Simulation summary

| compound | space group | system | method | remark | result |
|---|---|---|---|---|---|
| CaTi2O4-type magnesium chromite | - | neutral O-site vacancy (next to 4 Cr), 42-atom supercell | r²SCAN | not the ground state | net spin moment of the cell 36 μB; largest spin moment on one atom 2.557 μB |
| Sc-V-Ru compound ScV4Ru5 | #123 | - | HISS | - | calculated band gap 0.00 eV |
| NiPo (nickel polonide) | #194 | neutral Po-site vacancy, 32-atom host supercell, Ni-rich regime | GGA-PBEsol | - | formation energy 1.81 eV |
| PuCu2Si2 | I4/mmm | - | HSE | not the ground state | density of states within about 0.2 eV of the Fermi level 0.185 states/eV per atom; spin polarisation near the Fermi level -0.27 %; largest spin moment on one atom 4.747 μB |
| Mn-Co-Ga compound MnCo3Ga4 | #123 | Ir substituting for Co (8-fold site), 1 in every 12 substituted | GAM | doubtful: it includes the strain energy of another functional's geometry | substitution energy -0.79 eV |
| ordered AlP0.75As0.25 (11-20) | #156 | 3.9 Å thick | MS-PBEl | - | electron affinity 3.52 eV |
| Fe2O3 (diiron trioxide) | #167 | Ni substituting for Fe, 1 in every 16 substituted | GGA-PBEsol | doubtful: the cells may be in different spin or electronic states, so their differences needn't come from the stated change | substitution energy 0.87 eV |
| yttrium lutetium tantalum oxide YLu2TaO7 | #63 | neutral Y-site vacancy, 44-atom supercell | r²SCAN | - | mean outward shift of the defect site's first shell of neighbours 0.176 Å; largest shift of a host atom 0.263 Å |
| PaO2 | Fm-3m | (110) surface, 9.5 Å film | MS-PBEl | - | density of states within about 0.2 eV of the Fermi level 1.330 states/eV per atom |
| La-Au-Al compound La3AuAl3 | #12 | - | DFT-LDA | - | density of states within about 0.4 eV of the Fermi level 0.683 states/eV per atom |
| In3N2P | #146 | Pb substituting for In (site 3 of 4), 1 in every 12 substituted | TPSS | - | calculated widest gap near the Fermi level 0.279 eV; calculated gap between filled and empty levels 0.000 eV |
| Sr-Pt-Zn-Ga compound Sr2PtZn3Ga4 | #21 | - | r²SCAN | - | density of states within about 0.4 eV of the Fermi level 0.400 states/eV per atom |
| ordered TlOCl0.5Br0.5 | #25 | - | SevenNet-0+D3(BJ) (machine-learned potential) | without LO-TO splitting | highest zone-center phonon frequency 463 cm-1 |
| TiNb3CN3 | #160 | - | GGA-PBEsol | - | elastic constant C33 496.8 GPa; elastic constant C44 208.1 GPa; Poisson's ratio (Hill average) 0.260; longitudinal speed of sound in a polycrystal 8.442 km/s; transverse speed of sound in a polycrystal 4.811 km/s; elastic Debye temperature 729.8 K |
| BaCaAs2 | P-6m2 | (11-20) surface, 7.1 Å film | rev-vdW-DF2 | doubtful: it includes the strain energy of another functional's geometry | surface energy 0.90 J/m2 |
| ordered AlAs0.4Sb0.6 | #160 | - | PET-OMAD-S (machine-learned potential) | - | volume 26.6 Å³/atom |